Arsenic replacing nitrogen paired with beryllium in an interstitial position in gallium nitride (charge +2, atom: As with 4 Ga at 2.26 to 2.28 Å and 1 Be at 2.90 Å, part of the defect) was studied in r2SCAN, where its Bader charge of As (ground state) equals -0.96 e.